Computed values

Crystal & Symmetry & Functional & E_form [eV atom⁻¹] \\
\hline
Al₂W₃Ti₃C₄ & P3̄m1 & PET-OMat-S (machine-learned potential) & -0.5 \\